Computed values

Pb2As3O6Br in P21/m, at 300 K
functional: DFT (r2SCAN)
κ-weighted median phonon group velocity for transport along the most conductive direction: 1.5 km s⁻¹
median phonon scattering time for heat-carrying modes in the direction of best heat conduction: 0.86 ps